First-principles data

## orthorhombic ZrRu4Si2 (space group Pnma)
DFT (r2SCAN) results
minimum Ru–Si interatomic distance: 2.35 Å
minimum Zr–Ru interatomic distance: 2.76 Å

## rhombohedral ordered Sr0.5Ca0.5YIn2 (space group R-3m)
DFT (r2SCAN) results
minimum Ca–In interatomic distance: 3.28 Å
minimum Y–In interatomic distance: 3.28 Å
minimum Sr–In interatomic distance: 3.35 Å

## Tl3Bi3PaS8 (space group R-3m)
r2SCAN+rVV10 results
minimum Pa–S interatomic distance: 2.74 Å
minimum Bi–S interatomic distance: 2.83 Å
minimum Tl–S interatomic distance: 3.18 Å

## YRh2IrGa4 (space group R-3m)
DFT (r2SCAN) results
minimum Rh–Ga interatomic distance: 2.55 Å
minimum Ir–Ga interatomic distance: 2.58 Å
minimum Y–Ga interatomic distance: 2.97 Å